DFT results

| formula | symmetry | method | remark | energy of mixing from YCuO2 and GaCuO2 in the R-3m structure [meV/atom] |
|---|---|---|---|---|
| monoclinic Cu₃GaY₂O₆ | C2/m, No. 12 | SCAN+rVV10 | doubtful: the cell and its end members may not have kept one structure | 59.02 |